Simulation summary

At the RPBE level, Nb/Ru(0001) (single adatom) (remark: the same calculation in r2SCAN+rVV10 missed its lab check on metal adatoms) shows an adsorption energy relative to the free atom (negative = bound) of -6.393 eV.

At the HSE06+D3(BJ) level, an O vacancy near the interface of amorphous SiO2 on one-layer MoS2 (2.5 Å into the amorphous SiO2 from interface 1, total charge 0, reaction: Si-Si + H2 → Si-H + H-Si) (remark: one path at one site in one model; an end point may not be fully relaxed; not checked against measurements) shows a forward reaction barrier of 1.94 eV, a reverse activation energy of 3.51 eV and a ΔE = E_final − E_initial of -1.56 eV.

At the rev-vdW-DF2 level, Al(C2H5)Br2 on the Al-terminated (110) surface of Al3Ti (remark: some starts fell apart, so it may be short-lived) shows an adsorption-induced change in zero-point energy of -0.01 eV, a q_ads (Bader) of -1.07 e, a work-function difference between the surface with and without the adsorbate, one adsorbate per 1.4 nm² of 0.31 eV and an upper end of the adsorbate's harmonic vibrational spectrum of 2968 1/cm.

According to r2SCAN on HSE06 geometries, the point defect F_i in indium gallium zinc oxide (P2/m) (Ga and Zn ordered in rows, charge +2, spin 3/2, about Cs symmetry, nucleus: Zn with 5 O at 1.95 to 2.24 Å, 4.98 Å from the atom with the most spin, mean of 2 alike) (remark: the isotropic part lacks core polarization) has an a_iso(⁶⁷Zn) of -7.80 MHz and an axial component (A∥ − A_iso)/2 of the ⁶⁷Zn hyperfine tensor of 0.90 MHz.

According to HISS, interstitial H near the interface of amorphous Hf0.5Zr0.5O2 on amorphous SiO2 (0.1 Å into the amorphous Hf0.5Zr0.5O2 from interface 1, bonded to 1 O at charge +1, bonded to 1 Hf at charge -1, Fermi level at the VBM of amorphous Hf0.5Zr0.5O2, against H2 molecules) (remark: one site in one model; includes a wider rearrangement of the stack; not converged with the cell's size; not checked against measurements) has a defect formation energy in charge state -1 of 4.72 eV.

According to RPBE on r2SCAN+rVV10 geometries, one Mn atom on free-standing monolayer 1T-PtSe2 with one Se vacancy in the upper face (remark: the same calculation in r2SCAN+rVV10 missed its lab check; the top is a crossing of two electronic states) has a penetration transition-state energy vs. free atom of -1.78 eV and an energy at the through-sheet saddle point with respect to an adatom on the defect-free sheet of -0.35 eV.

According to HSE06 on r2SCAN geometries, an In atom (bonded to 5 O; to 6 O without the defect; 2.59 Å from the defect) at interstitial H (charge -1; as a hydroxyl; nearest metals In at 2.5 Å, Zn at 2.6 Å, Ga at 2.6 Å, In at 2.6 Å and In at 3.0 Å) in amorphous indium gallium zinc oxide with an atomic ratio of In:Ga:Zn = 2:1:1 (remark: such values missed their lab check, which had only other elements; a learned potential made the glass; it may ionize in a larger cell; metals trap two of the electrons, and in HSE06 such forms are almost never as stable as charge +1; includes a lasting rearrangement of the glass) has a C_Q (e²qQ/h) of ¹¹⁵In of -169 MHz.

According to PBEsol, the 8-formula-unit anatase TiO2 supercell with 3 Ce substituted for Ti (one quasi-random cell, stress-free, space group P1) (remark: not checked against measurements; the anatase cell is probably only metastable; the anatase cell is partly reconstructed; functionals give different forms of the anatase cell) has a lowest Γ-point optical phonon frequency (24-atom cell, no LO-TO splitting) of 40 1/cm and a highest optical phonon frequency at q = 0 (24-atom cell, no non-analytical correction) of 805 1/cm.

At the r2SCAN ΔSCF on r2SCAN+rVV10 geometries level, a C atom (in a molecule with no bond to the surface; bonded to 3 H and O; one of 3 alike) of intact adsorbed Si(nPr)(OMe)3 on amorphous SiO2 bearing 4.1 silicon-bound CH3 groups per square nanometer (coverage 0.69 per nm²) (remark: its lab check passed, but had no case like this; one small patch, and a learned potential made the glass) shows a C 1s core ionization energy (relative to the vacuum level of the surface with no adsorbate, calibrated using one experimental peak) of 291.41 eV.

According to r2SCAN+rVV10, TiO2 in the rutile structure with Al on 1 of the Ti sites and F on 1 of the O sites in 8 formula units (lowest arrangement found, (110) film clamped to the lattice of RuO2, space group Cm, the ideal rutile cell's axes a ≤ b) (remark: this method missed its lab check; the cell is polar, so this may be a frozen ferroelectric's response; r2SCAN+rVV10 missed a lab check of how strain shifts anatase's soft mode; undoped rutile TiO2 comes out much too soft) has a polar soft-mode frequency ω_SM along a of 65 1/cm, a soft-mode frequency along the b axis of 65 1/cm, a frequency of the soft mode polarized along c of 65 1/cm, a Δε_soft/ε_ion along a of 0.22, a fractional soft-mode contribution to ε_ion along b of 0.22 and a fraction of the c-axis ionic permittivity due to the soft mode of 0.11.

According to HSE06, C15 Bi2K (r2SCAN structure) (remark: without dispersion, so weakly bound layers or chains may lie too far apart) has a ρ₀ × λ, isotropic constant electron mean free path of 14.5 ×10⁻¹⁶ Ω m².

At the transition-state theory on HSE06-D3(BJ)//r2SCAN+rVV10 level, the reaction HfCl4 → HfCl3* + Cl* at a full inhibitor layer of (dimethylamino)trimethylsilane (bound by SiMe3(NMe2) → SiC3H9* + C2H6N*; 0.8 per nm²) on bare noncrystalline HfO2 (1.19 nm² cell, gas at 10 Pa) (remark: not checked against measurements; from a constrained structure, not a true saddle; one patch of a glass that a learned potential made; the product can fall back, so it assumes a further step that takes 1 s; with estimated vibrations) shows a log₁₀ of the net reaction rate per surface site (s⁻¹) at 150 °C, side reactions ignored of 2.8, a log₁₀ of the net reaction rate per surface site (s⁻¹) at 250 °C, side reactions ignored of 2.3 and a log₁₀ of the net reaction rate per surface site (s⁻¹) at 350 °C, side reactions ignored of 1.9.

At the PBE0-D3(BJ)//ωB97X-D3(BJ) level, gaseous SeHF (name: fluorohydridoselenium) (remark: not checked against measurements) shows an ionization energy without geometry relaxation of 9.88 eV, an IE_ad of 9.77 eV, a vertical electron affinity of 0.21 eV and a vertical detachment energy of the anion of 2.72 eV.

According to HSE06 on r2SCAN geometries, a Zn atom (bonded to 4 O at 1.89 to 2.44 Å) in amorphous indium gallium zinc oxide with an atomic ratio of In:Ga:Zn = 1:1:2 (defect-free, quenched sample 5) (remark: such values missed their lab check; a learned potential made the glass) has a C_Q(⁶⁷Zn) of 43.4 MHz.

According to ωB97M(2)//PBE0-D3(BJ), the gas-phase reaction Hf(NMe2)3(acac) → Hf(NMe2)2(acac) + NMe2 (acac: acetylacetonato) (remark: not checked against measurements) has a bond dissociation energy at 298 K (as an enthalpy) of 326.9 kJ/mol.

At the RPBE on r2SCAN+rVV10 geometries level, one palladium atom on free-standing monolayer 1H-WSe2 with one tungsten vacancy (remark: the same calculation in r2SCAN+rVV10 missed its lab check) shows an adsorption energy at the most stable site, relative to the isolated atom (positive = bound) of 4.59 eV, a penetration transition-state energy vs. free atom of -4.55 eV, an energy relative to an adatom on the pristine sheet at its deepest site of -3.43 eV and an energy at the through-sheet saddle point with respect to an adatom on the defect-free sheet of -3.39 eV.

According to r2SCAN, interstitial Mo in Ta4N3 (I4/mmm) (an ordered alloy) (remark: not checked against measurements) has an E_sol(Mo) vs. bulk Mo of 8.38 eV.

According to r2SCAN, interstitial zinc diffusion in ordered Hf0.5Zr0.5O2 (Pc) (an ordered alloy, path: the lowest for long-range travel along one line, charge 0) (remark: a rival form or path lies close; not checked against measurements) has an E_m(ΔV/V_0 = -1.5%, hydrostatic strain) of 1.760 eV, an E_m(ΔV/V_0 = +1.5%, hydrostatic strain) of 1.586 eV, a migration energy at -2% biaxial strain in the (001) plane of 1.930 eV, a migration energy at +2% biaxial strain in the (001) plane of 1.384 eV, a hopping barrier at ε = -1% under uniaxial stress σ ∥ [100] of 1.786 eV and a hopping barrier at ε = +1% under uniaxial stress σ ∥ [100] of 1.559 eV.

At the LDA on rescaled PBEsol geometries level, the ledge along [1-11] on the (110)-oriented surface of wolfram (Im-3m) (unreconstructed, one layer high, from the vicinal (3 2 -1) surface with terraces 6.4 Å wide) (remark: such dipoles came out smaller than the few measured ones) shows a dipole moment per step-edge period μ_step (positive for a work function decrease) of 0.174 D.

At the r2SCAN+rVV10 level, the reaction Zr-O + H2O → Zr-OH + H-O of one molecule with one Zr-O bond in Zr2Al2O7 (amorphous) (at one 1.97 Å bond picked for a low product, with the attacked Zr bonded to 6 O, and the leaving O to 3 Zr at angles of 104° and 146° to the bond, in the product) (remark: a learned potential made the glass; other bonds change too; the molecule splits at another bond first; the attacked bond doesn't fully break) shows a Bader charge on the attacked Zr atom of 2.65 e, a partial charge (Bader) on the leaving O of -1.35 e, an atoms-in-molecules (AIM) net charge of the molecule's oxygen of -1.39 e and a transferred-H Bader charge of 0.64 e.

At the ωB97X-D3(BJ) level, gaseous GaH3(SMe2)⁻ (doublet, in loosely held pieces, anion of: (dimethyl sulfide)trihydridogallium) (remark: the ion is at best metastable) shows a zero-point vibrational energy of 2.569 eV.

At the LAK on r2SCAN geometries level, a Zn atom (bonded to 4 O; 3.97 Å from the defect) at interstitial H (charge -1; as H on metal; nearest metals Zn at 1.7 Å, In at 2.0 Å, In at 2.6 Å, Zn at 3.0 Å and Ga at 3.1 Å) in amorphous In-Ga-Zn oxide (In:Ga:Zn = 1:2:1) (remark: such values missed their lab check; a learned potential made the glass; usually not the lowest form at this charge; the sign means little, as η is near 1) shows a C_Q(⁶⁷Zn) of 18.4 MHz.

At the PBE0-D3(BJ)//ωB97X-D3(BJ) level, the gas-phase dissociation PCl2(OSiMe3) → PCl2 + OSiMe3 (remark: not checked against measurements) shows a bond dissociation energy D_0 of 4.24 eV.

At the PBEsol level, the point defect Ru_Ni in Al3Ni2 (P-3m1) (remark: not checked against measurements) shows a relative formation energy of Ru (most stable site = 0) under extreme Ni-rich conditions, at which a native defect forms at no energy cost of 0.77 eV, a relative formation energy of Ru (most stable site = 0) under extreme Al-rich conditions, at which a native defect forms at no energy cost of 0.00 eV and a formation energy above that of the most favorable Ru site, for chemical potentials at the middle of their allowed range of 0.31 eV.

At the transition-state theory on r2SCAN+rVV10 level, the reaction [C5H9O2]* + Hf(NMe2)4 → NMe2* + [C5H9O2]Hf(NMe2)3* (Hf(NMe2)4 = tetrakis(dimethylamido)hafnium) at a full inhibitor layer of pivalic acid (bound by tBuCOOH → C5H9O2* + ½ H2; 3.4 per nm²) on pristine Cu(111) (1.48 nm² cell, gas at 10 Pa) (remark: not checked against measurements; from a constrained structure, not a true saddle; with estimated vibrations) shows a log₁₀ of the net reaction rate per surface site (s⁻¹) at 150 °C, side reactions ignored of -22.1, a log₁₀ of the net reaction rate per surface site (s⁻¹) at 250 °C, side reactions ignored of -19.0 and a log₁₀ of the net reaction rate per surface site (s⁻¹) at 350 °C, side reactions ignored of -17.1.

According to HSE06 on r2SCAN+rVV10 geometries, polar orthorhombic (Pca21) ZrO2 with In on 12.5% of the cation sites and Ta on 12.5% of the cation sites (stress-free, one quasi-random Zr24In4Ta4O64 cell, lowest unconstrained path found for polarization reversal in 32 formula units) has a calculated band gap (at the transition state) of 5.48 eV.

At the optB88-vdW//rev-vdW-DF2 level, the reaction Ta(NH2)F5* → Ta(NH)F5* + H* on N-terminated ε-TaN(10-11) (remark: this method puts whole depositions too far uphill; a bond is so stretched that an adsorbate may be little more than its pieces) shows an energy of reaction with all species adsorbed separately of -1.28 eV.

At the r2SCAN level, a nearest-neighbor F_N–F_N pair in wurtzite gallium mononitride (charge 0) (remark: such values missed their lab check) shows a ΔE_B(N 1s) w.r.t. perfect bulk (initial-state approx., 1 atom, 2.5 Å from defect center) of 0.09 eV, a ΔE_B(N 1s) w.r.t. perfect bulk (initial-state approx., 1 atom, 2.7 Å from defect center) of 0.35 eV, a ΔE_B(N 1s) w.r.t. perfect bulk (initial-state approx., 1 atom, 3.1 Å from defect center) of -0.22 eV, a N 1s binding energy shift from the defect-free crystal in the initial-state approximation, for one atom 3.4 Å from the defect centre (lower value of 2 site types at this distance) of -0.01 eV, a N 1s BE(defective) − BE(pristine), initial state only, single atom, higher-valued of 2 kinds of site at 3.4 Å from the defect centre of 0.36 eV and a ΔE_B(N 1s) w.r.t. perfect bulk (initial-state approx., 1 atom, 4.0 Å from defect center) of -0.03 eV.

According to PBEsol on rescaled r2SCAN geometries, a free-standing 1.84 nm thick (010) film of NiSi (Pnma) (11 atomic layers) (remark: this method missed its lab check on elements' work functions) has a Φ of 4.86 eV.

At the r2SCAN+rVV10 level, Si(110), H-capped at every top Si atom, with F in place of 0.8 H per nm² (1.25 nm² cell) (remark: this method missed its lab check on level shifts) shows a valence band edge of the top half of the slab, referenced to the vacuum level of -4.96 eV and a LUMO level of the upper half of the slab relative to vacuum of -3.73 eV.

According to r2SCAN+rVV10, Hf0.75Zr0.25O2, polar orthorhombic Pca21 structure, O sublattice 1.56% vacant with no charge compensation (stress-free, one quasi-random Hf24Zr8O63 cell, uniform polarization reversal with oxygen crossing the cation planes, through Pbcm) (remark: not checked against measurements) has an energy barrier for polarization reversal of 149.4 meV per formula unit, an end-point energy difference of the switching path (final minus initial) at fixed dopant arrangement of 1.9 meV per formula unit and a P_sp (half the switching charge along c) of 66.9 μC/cm2.

At the scalar-relativistic r2SCAN level, an isolated system of one neutral neon atom and one neutral lanthanum atom (lowest electronic state found, positive if the La end is positive) shows a dipole at 3 Å internuclear separation of -0.78 D.